First-principles data

Formula & Case & Theory & Remark & Result \\
\hline
isolated H⁰–F⁰ atom pair & screened-to-unscreened ratio of the internuclear potential, for the lowest state found & scalar-relativistic r2SCAN & not checked against measurements & screening function (0.05 Å apart) 0.745; screening function (0.07 Å apart) 0.673; screening function (0.1 Å apart) 0.586; screening function (0.125 Å apart) 0.525; screening function (0.15 Å apart) 0.470; screening function (0.2 Å apart) 0.373 \\
isolated He⁰–Pd⁰ atom pair & screened-to-unscreened ratio of the internuclear potential, for the lowest state found & scalar-relativistic r2SCAN & not checked against measurements & screening function (0.07 Å apart) 0.569; screening function (0.1 Å apart) 0.472; screening function (0.125 Å apart) 0.407; screening function (0.15 Å apart) 0.354; screening function (0.2 Å apart) 0.277; screening function (0.25 Å apart) 0.225 \\
isolated N⁰–Tc⁰ atom pair & screened-to-unscreened ratio of the internuclear potential, for the lowest state found & scalar-relativistic r2SCAN & not checked against measurements & screening function (0.45 Å apart) 0.0864; screening function (0.5 Å apart) 0.0713; screening function (0.6 Å apart) 0.0484 \\
isolated B⁰–As⁰ atom pair & screened-to-unscreened ratio of the internuclear potential, for the lowest state found & scalar-relativistic r2SCAN & not checked against measurements & screening function (1.4 Å apart) 0.000553; screening function (1.5 Å apart) -0.000625; screening function (1.6 Å apart) -0.00151 \\
isolated Na⁰–K⁰ atom pair & screened-to-unscreened ratio of the internuclear potential, for the lowest state found & scalar-relativistic r2SCAN & not checked against measurements & screening function (2.6 Å apart) 8.16e-05; screening function (2.8 Å apart) -0.000146 \\
isolated N⁰–Ir⁰ atom pair & screened-to-unscreened ratio of the internuclear potential, for the lowest state found & scalar-relativistic r2SCAN & not checked against measurements & screening function (0.2 Å apart) 0.218; screening function (0.25 Å apart) 0.167; screening function (0.3 Å apart) 0.131; screening function (0.35 Å apart) 0.102; screening function (0.4 Å apart) 0.0806; screening function (0.45 Å apart) 0.0645 \\
isolated Be⁰–Cs⁰ atom pair & screened-to-unscreened ratio of the internuclear potential, for the lowest state found & scalar-relativistic r2SCAN & not checked against measurements & screening function (0.125 Å apart) 0.395; screening function (0.15 Å apart) 0.346; screening function (0.2 Å apart) 0.271; screening function (0.25 Å apart) 0.213; screening function (0.3 Å apart) 0.169; screening function (0.35 Å apart) 0.137 \\
isolated Sn⁰–Hg⁰ atom pair & screened-to-unscreened ratio of the internuclear potential, for the lowest state found & scalar-relativistic r2SCAN & not checked against measurements & screening function (1.5 Å apart) 0.00102; screening function (1.6 Å apart) 0.000704; screening function (1.8 Å apart) 0.000322; screening function (2 Å apart) 0.000131; screening function (2.2 Å apart) 3.76e-05; screening function (2.4 Å apart) -6.02e-06 \\
isolated H⁰–Se⁰ atom pair & screened-to-unscreened ratio of the internuclear potential, for the lowest state found & scalar-relativistic r2SCAN & not checked against measurements & screening function (0.25 Å apart) 0.224; screening function (0.3 Å apart) 0.176; screening function (0.35 Å apart) 0.142; screening function (0.4 Å apart) 0.118; screening function (0.45 Å apart) 0.0984; screening function (0.5 Å apart) 0.0827 \\
isolated Li⁰–Kr⁰ atom pair & screened-to-unscreened ratio of the internuclear potential, for the lowest state found & scalar-relativistic r2SCAN & not checked against measurements & screening function (2.4 Å apart) 0.000398; screening function (2.6 Å apart) 0.000275; screening function (2.8 Å apart) 0.000204; screening function (3 Å apart) 0.000152; screening function (3.25 Å apart) 9.64e-05 \\
isolated Ag⁰–Sb⁰ atom pair & screened-to-unscreened ratio of the internuclear potential, for the lowest state found & scalar-relativistic r2SCAN & not checked against measurements & screening function (0.35 Å apart) 0.0916; screening function (0.4 Å apart) 0.0725; screening function (0.45 Å apart) 0.0591; screening function (0.5 Å apart) 0.0489; screening function (0.6 Å apart) 0.0334; screening function (0.7 Å apart) 0.0225 \\
isolated system of two neutral indium atoms & screened-to-unscreened ratio of the internuclear potential, for the lowest state found & scalar-relativistic r2SCAN & not checked against measurements & screening function (0.35 Å apart) 0.0917; screening function (0.4 Å apart) 0.0726; screening function (0.45 Å apart) 0.0593; screening function (0.5 Å apart) 0.0491; screening function (0.6 Å apart) 0.0336; screening function (0.7 Å apart) 0.0226 \\
isolated N⁰–Kr⁰ atom pair & screened-to-unscreened ratio of the internuclear potential, for the lowest state found & scalar-relativistic r2SCAN & not checked against measurements & screening function (2.6 Å apart) 0.000180; screening function (2.8 Å apart) 8.73e-05; screening function (3 Å apart) 3.75e-05; screening function (3.25 Å apart) 8.39e-06 \\
an isolated pair of neutral Ir atoms & lowest electronic state found, the interaction energy over the bare nuclei's repulsion & scalar-relativistic r2SCAN & not checked against measurements & screening function (0.45 Å apart) 0.0410; screening function (0.5 Å apart) 0.0318; screening function (0.6 Å apart) 0.0194; screening function (0.7 Å apart) 0.0125; screening function (0.8 Å apart) 0.00818; screening function (0.9 Å apart) 0.00541 \\
isolated Ni⁰–Ag⁰ atom pair & screened-to-unscreened ratio of the internuclear potential, for the lowest state found & scalar-relativistic r2SCAN & not checked against measurements & screening function (0.7 Å apart) 0.0217; screening function (0.8 Å apart) 0.0147; screening function (0.9 Å apart) 0.0102; screening function (1 Å apart) 0.00717; screening function (1.1 Å apart) 0.00500; screening function (1.2 Å apart) 0.00344 \\
isolated Mo⁰–Re⁰ atom pair & screened-to-unscreened ratio of the internuclear potential, for the lowest state found & scalar-relativistic r2SCAN & not checked against measurements; lacks spin-orbit coupling, which matters here & screening function (1.8 Å apart) -5.38e-05; screening function (2 Å apart) -0.000117 \\